DFT results

Within r2SCAN on r2SCAN+rVV10 geometries, a Cl atom (in AlCl2; bonded to Al; accepting 2 H bonds from O) of the adsorbed product of the step O-H* + AlCl3 → O-AlCl2* + HCl on amorphous HfO$_2$ surface with OH at an areal density of 6.7 nm⁻² (adsorption density 0.84 nm⁻²) (remark: one small patch, and a learned potential made the glass; the product may have lower forms) is found to have a Bader charge of Cl (ground state) of -0.82 e, a Bader charge of Cl (with the core hole, counting its charge) of 0.01 e and an adsorbate's gain of Bader electrons with the core hole (which overstates the charge transfer) of 0.13.
Within r2SCAN on r2SCAN+rVV10 geometries, a Cl atom (in Cl2MoO; bonded to Mo) of the adsorbed product of the step MoO2Cl2 → MoOCl2* + O* on clean Ir(111) (adsorption density 0.98 nm⁻²) (remark: the product may have lower forms) is found to have a Bader charge of Cl (ground state) of -0.48 e, a Bader charge of Cl (with the core hole, counting its charge) of 0.04 e and an adsorbate's gain of Bader electrons with the core hole (which overstates the charge transfer) of 0.80.